Computed values

ZrO2 [P42/nmc], neutral O vacancy, 24-atom cell, O-rich by DFT-LDA -> formation energy 6.47 eV
MgSnN2 [R3m], neutral Mg-on-Sn antisite, 64-atom cell by DFT-LDA -> mean outward shift of the defect site's first shell of neighbours 0.005 Å, largest shift of a host atom 0.073 Å
Nb2AsP [Imm2, orthorhombic], (010) face, slab thickness = 6.8 Å by DFT-LDA (remark: doubtful: it includes the strain energy of another functional's geometry) -> surface energy 2.83 J/m2
hafnium silicon telluride [P4/nmm, tetragonal] by r²SCAN+D3(BJ) -> density of states within about 0.4 eV of the Fermi level 0.206 states/eV per atom
AlInGa4N6 [Cm, monoclinic] by DFT (PBE) -> electron effective mass 0.16 m_e
β-Sn-type indium antimonide, mercury replacing indium, -1% equibiaxial strain parallel to (001), Hg doping level 12.5% by BLYP -> density of states within about 0.4 eV of the Fermi level 0.381 states/eV per atom
fergusonite YNbO4 [C2/c], (010) surface, 10.9 Å film by DFT (PBEsol) -> electron affinity 3.70 eV
Mo3MnAl2 [P4mm, tetragonal] by DFT (PBEsol) -> volume 14.3 Å³/atom
wurtzite SiGe [P63mc, hexagonal] by PBE0 -> calculated band gap 1.67 eV [observed: Si0.5Ge0.5 (alloy, amorphous): optical gap 1.45 eV (film, hydrogenated a-Si,Ge:H, about 50 at.% Ge, glow discharge, Tauc plot)]
Cu2FeGeS4 [Fmm2, orthorhombic], lithium replacing iron, 1 out of 4 by DFT (PBE) (remark: doubtful: the moment doesn't fit the electron count, so bands are partly filled on this k-mesh) -> net spin moment of the cell 3.639 μB, largest spin moment on one atom 3.070 μB
HfZrTiN3 [P3m1, trigonal], fluorine replacing nitrogen (next to 3 Hf and 3 Zr), 1 out of 12 by DFT (PBEsol) -> lattice constant a 3.155 Å, lattice constant c 7.646 Å, mean distance from the doped site to its 6 nearest neighbours 2.387 Å, change in volume per atom 1.297 %
C40 TaSi2 [P6422], (0001) surface, 4.4 Å film by DFT (PBEsol) -> mean distance to the nearest neighbour 2.557 Å, distance between the film's outermost nuclei 2.396 Å, shortest distance between two atoms 2.557 Å
anatase titanium dioxide, tantalum replacing titanium, 1 out of 10 by DFT (PBEsol) -> lattice constant a 3.804 Å, lattice constant c 9.543 Å, mean distance from the doped site to its 6 nearest neighbours 1.975 Å, change in volume per atom 1.403 %
CuPt-type InAlP2 by DFT (PBE) -> lattice constant a 4.047 Å, lattice constant c 19.87 Å, density 3.603 g/cm³, mean distance to the nearest neighbour 2.427 Å, shortest distance between two atoms 2.369 Å
Au2Cu2In3Sn [P3m1], Ni substituting for Au (next to 2 Cu, 3 In and 3 Sn), 12.5% Ni by DFT (PBEsol) -> density of states within about 0.4 eV of the Fermi level 0.382 states/eV per atom
GaBN2 [R3m], (11-20) surface, 8.6 Å film by DFT (PBEsol) -> surface energy 0.92 J/m2